DFT results

Formula  Symmetry  Method  Lowest ω_opt(Γ) (< 0 if imaginary) [1/cm]
Rb2PdBr4Cl2  I4/mmm  PBEsol  22.92
SrLaPd2As2  P-3m1  PBEsol  73.12
YScCu  P4/nmm  PET-OMAD-S (machine-learned potential)  83.43
LaYO2  R-3m  MACE-MPA-0 (machine-learned potential)  89.88
Ba2N2At  C2/c  PET-MAD-S 1.6 (machine-learned potential)  45.59
MgZn4Se4Te  Imm2  PET-OMat-S (machine-learned potential)  42.15
MoRh4Pt4  I4/mmm  PBEsol  111.7
CdZn2Te3  Imm2  PBEsol  41.50
NbWMo2  Immm  PBEsol  163.9
Sn2GeSi  P-3m1  MACE-MPA-0 (machine-learned potential)  35.71
K2NaNbSe4  I-42m  PET-MAD-S 1.6 (machine-learned potential)  58.90
Fr2Pd3Te4  Fmmm  PET-MAD-S 1.6 (machine-learned potential)  33.92